With mBJ, we obtain for ordered Mg0.375Zn0.625O (Cm) ([100] axis strained uniaxially by -1.5%) a hole effective mass (harmonic mean over directions) of 1.287 m0.
With PBEsol, we obtain for ordered Sc0.25Al0.75N (P3m1) (pressurized to 4 GPa) a length of lattice vector a of 3.178 Å, a lattice constant c of 10.17 Å, a ρ_calc of 3.396 g/cm³, a mean nearest-neighbor separation of 1.903 Å, a shortest Al–neighbor distance in the first coordination shell of 1.876 Å and a first-shell Al bond distance (max.) of 1.916 Å.